DFT results

WC predicts that CoNiAu2Sn4 in C2/m has an E_form of -0.13 eV per atom.
PET-OMat-S (machine-learned potential) predicts that Li2AgAl in Fm-3m has an E_form of -0.17 eV per atom.
DFT-PBEsol gives TiTaAl2 in I4/mmm an E_form of -0.33 eV per atom.
DFT-PBE predicts that MgNiB in P6222 has an E_form of -0.17 eV per atom.